Simulation summary

[HSE06 on r2SCAN geometries] low-density non-crystalline InGaZnO₄ (mass density 5.24 g/cm³), In atom (neighbours O at 1.98, 2.06 and 2.09 Å; H at 1.90 Å; nearest metal Zn at 3.31 Å; 1.9 Å from the defect) at an O vacancy holding one H (charge 0; as H on metal; the missing O was bonded to 2 In, 1 Ga and 1 Zn; nearest metals Zn at 1.7 Å, Ga at 1.9 Å, In at 2.3 Å, In at 2.6 Å and In at 3.9 Å) (remark: a learned potential made the glass; this form is never the stable one in HSE06): atomic s spin population ρs in the PAW sphere = 0.017 electrons, α minus β p-electron population in the atom's PAW sphere = 0.028 electrons, nd↑ − nd↓ in the atom's PAW sphere = 0.007 electrons